Crystal  Space group  System  Method  Remark  Result  experiment
rhombohedral Mg3Sc2O6  R3m  -  HSE06 hybrid DFT  -  calculated Eg^dir 4.553 eV  -
tetragonal LiBS2  I-42d  -  HSE06 hybrid DFT  doubtful: it includes the strain energy of another functional's geometry  enthalpy of formation -0.88 eV per atom  -
EuAg2Zn2  I4/mmm  on the lattice of CaAg2Zn2  SevenNet-l3i5 (machine-learned potential)  -  minimum optical phonon frequency ω_min at the Γ point (imaginary modes negative) 72.53 cm^-1  -
tetragonal ordered Mg0.25Hg0.25Zn0.5Te  P-4m2  in the CdHgZn2Te4 lattice  r2SCAN meta-GGA  -  calculated Eg^dir 1.174 eV  -
tetragonal ZrTi2AgN  P4/mmm  uniaxial [110] strain of +2%, laterally clamped  DFT (PBEsol)  without LO-TO splitting  maximum zone-center phonon frequency (no LO-TO splitting) 605 cm^-1  -
trigonal Cu3Rh2Pt  P3m1  -  DFT (PBEsol)  -  electronic DOS in a window of about ±0.2 eV centered on the Fermi energy 1.183 states/eV per atom; Voigt–Reuss–Hill shear modulus 92.44 GPa; aggregate Young's modulus Y (VRH) 243.9 GPa; stiffness matrix element C11 387.4 GPa; stiffness matrix element C12 162.7 GPa; stiffness matrix element C13 142.4 GPa  -
LiScRhSb  F-43m  -  mBEEF  -  electron band mass 0.46 m₀  -
monoclinic BiTaO4  C2  -  DD-r2SCANH  doubtful  calculated energy band gap 3.94 eV  BiTaO4 (phase not stated): band gap 2.7 eV
orthorhombic ordered Sc0.25Ga0.5Al0.25N  Amm2  -  r2SCAN meta-GGA  -  electron band mass 0.26 m₀  -
ZrTiN2O  C2/m  -  MS-B86bl  doubtful: it includes the strain energy of another functional's geometry  enthalpy of formation -1.94 eV per atom  -
tetragonal RuWO5  I4mm  -  DFT (PBEsol)  -  electronic DOS in a window of about ±0.2 eV centered on the Fermi energy 0.591 states/eV per atom; near-EF spin polarization -7.34 %; maximum site-projected spin moment 0.457 μB  -
SrYScTe4  P2/m  +1.6% biaxial strain in the (001) plane  DD-RSH-CAM  -  calculated energy band gap 1.62 eV  -
triclinic CaLaZnNbO6  P1  -  r2SCAN meta-GGA  without LO-TO splitting  maximum zone-center phonon frequency (no LO-TO splitting) 768 cm^-1  -
tetragonal ordered Ti0.5Zr0.5VSi  I4mm  -  DFT (PBEsol)  -  minimum optical phonon frequency ω_min at the Γ point (imaginary modes negative) 160.3 cm^-1  -
rhombohedral ScZn3GaSe6  R3m  -  TPSS  doubtful: it includes the strain energy of another functional's geometry  enthalpy of formation -0.86 eV per atom  -
orthorhombic Mn7S3Te4  Imm2  -  BLYP  not the ground state  electronic DOS in a window of about ±0.4 eV centered on the Fermi energy 0.613 states/eV per atom; near-EF spin polarization -63.38 %; maximum site-projected spin moment 4.544 μB  -